When rhombohedral lithium azide (#166) (shear strain of +3.38% between the [0001] and [1$\bar{1}$00] directions) is calculated with evGW0@r2SCAN, the calculated minimum direct energy gap is 8.039 eV.

We ran DD-r2SCANH on CdB2C8N8 (P-3m1) and found that its calculated minimum direct energy gap is 9.822 eV.

When In3Al2Sb3As2 (Cm) (+1% biaxial strain in the (001) plane) is calculated with HSE, the calculated minimum direct energy gap is 0.767 eV, the ΔE vs. the undeformed cell is 1.739 meV per atom and the mean biaxial stress (tension positive) is 0.936 GPa.

When tetragonal AuInSnTe$_{4}$ (#82) is calculated with mTASK, the calculated minimum direct energy gap is 0.962 eV.

When SeOI2 (Pmmn) is calculated with HSEsol, the calculated minimum direct energy gap is 1.917 eV.

We ran mTASK on Ba2SrZr2PbO9 (P-3m1) and found that its calculated minimum direct energy gap is 4.375 eV.

We ran HSE on tetragonal MgLi$_{2}$SnS$_{4}$ (#121) and found that its calculated minimum direct energy gap is 3.392 eV and its hole eff. mass (directional harmonic avg.) is 0.763 m_0.

We ran HSE on YbZnSbF (P4/nmm) (on the lattice of EuZnSbF) (remark: 4f levels left out) and found that its calculated minimum direct energy gap is 0.866 eV and its median optical transition energy is 4.151 eV.

We ran DD-r2SCANH on tetragonal InGaB$_{2}$N$_{4}$ (#121) and found that its calculated minimum direct energy gap is 3.666 eV.

We ran r2SCAN+rVV10 on orthorhombic BaSc$_{2}$B$_{2}$O$_{7}$ (#63) and found that its calculated minimum direct energy gap is 5.414 eV.

When Al6BAs7 (R3m) is calculated with TASK, the calculated minimum direct energy gap is 0.896 eV.

When tetragonal GaAl$_{4}$As$_{5}$ (#119) (uniaxial [110] strain of -1%) is calculated with B3PW91, the calculated minimum direct energy gap is 2.575 eV.